1. Li2In2GeS6 [Cc, monoclinic]: r2SCAN meta-GGA (remark: signs depend on the cell's orientation) piezoelectric stress coefficient e31 0.07 C/m², piezoelectric stress coefficient e32 0.06 C/m², piezoelectric stress coefficient e33 -0.24 C/m², piezoelectric stress coefficient e35 -0.04 C/m²
2. Yb2Ru2O7 [Fd-3m, cubic]: PBEsol+U low-frequency dielectric constant 19
3. KAg2AsO4 [I-42m, tetragonal]: r2SCAN meta-GGA distance to the convex hull 0.0 meV per atom, atomisation energy per atom 3.75 eV per atom, ρ_calc 5.35 g cm⁻³
4. Cu(HSeO3)2 [P21/c, monoclinic], at 300 K: r2SCAN+rVV10 phonon frequency at 50% of cumulative κ_lat (grain size 100 nm) 54 cm⁻¹, phonon frequency at 90% of cumulative κ_lat (grain size 100 nm) 236 cm⁻¹